amorphous InZnO_x (In/Zn = 2/1), In atom (bonded to 5 O and 1 H; to 6 O without the defect; 1.99 Å from the defect) at an O vacancy holding two H (charge 0; as two H on metals; the missing O was bonded to 4 In; nearest metals In at 1.9 Å, In at 2.1 Å, In at 2.4 Å, In at 2.6 Å and In at 3.4 Å) by LAK on r2SCAN geometries (remark: such values missed their lab check, which had only other elements; a learned potential made the glass; the sign means little, as η is near 1) → C_Q (e²qQ/h) of ¹¹⁵In -163 MHz